## monoclinic hafnium oxide (P2_1/c), vacancy–Ca defect pair (Va_O–Ca_Hf), on the O site with 3 Hf neighbours at a mean 2.08 Å, net spin 0 μB at charge +2 and 1 μB at charge +1, in a metastable form at charge +1
DFT-r2SCAN results
remark: one charge is never the lowest (negative U); the carrier changes its orbital on the way; one vibration describes it poorly; the host also self-traps holes; such barriers missed their lab check, and real ones can be far lower
classical hole-capture energy barrier from the crossing of the configuration-coordinate curves, initial charge +1: 0.85 eV